Simulation summary

## trigonal RuCu₂Al₂ (P3m1)
WC results
electronic density of states near the Fermi level (within about 0.2 eV): 0.461 states/eV per atom

## trigonal BaGe₂ (P3̄m1), lattice fixed to that of BaSi₂
HISS results
electronic density of states near the Fermi level (within about 0.2 eV): 0.082 states/eV per atom

## Ti2TaBi (P4/mmm)
MS-B86bl results
electronic density of states near the Fermi level (within about 0.2 eV): 0.816 states/eV per atom
avg. Fermi velocity vF: 3.291 10⁵ m/s

## orthorhombic Hf₂CuGa (Amm2)
HSE06 results
electronic density of states near the Fermi level (within about 0.2 eV): 0.610 states/eV per atom
avg. Fermi velocity vF: 4.671 10⁵ m/s

## cubic Y₃AlN (Pm3̄m), biaxial ε∥ = -0.8%, (111) plane
BLYP results
electronic density of states near the Fermi level (within about 0.2 eV): 0.418 states/eV per atom
ΔE vs. the undeformed cell: 1.581 meV atom⁻¹
average in-plane stress (tensile positive): -1.459 GPa

## hexagonal AlP (P6̄m2)
PBEsol results
electronic density of states near the Fermi level (within about 0.2 eV): 0.313 states/eV per atom
avg. Fermi velocity vF: 11.46 10⁵ m/s
total energy per atom referenced to the zinc-blende (B3) structure: 409.0 meV atom⁻¹

## orthorhombic WInO₄ (Cmmm), (001) in-plane biaxial strain of +3%, no out-of-plane cell relaxation
TPSS results
electronic density of states near the Fermi level (within about 0.2 eV): 0.205 states/eV per atom
ΔE vs. the undeformed cell: 25.52 meV atom⁻¹
average in-plane stress (tensile positive): 10.65 GPa

## trigonal Fe₂Co₃Ge (P3̄m1)
HSEsol results
electronic density of states near the Fermi level (within about 0.2 eV): 0.112 states/eV per atom
spin polarization near the Fermi level: 99.88 %
largest local magnetic moment (spin contribution): 3.295 μ_B